Calculated properties

In experiments on SnO2 (P42/mnm), the bulk modulus is 218 GPa (rutile, K' fixed at 7). We ran r2SCANh on rutile SnO2 (P42/mnm) and found that its bulk modulus K is 218 GPa.